Calculated properties

HfMoN [P3m1], P substituting for N, 1 in 9; HSEsol; near-Fermi-level density of states (DOS, window half-width ≈ 0.4 eV): 0.295 states/eV per atom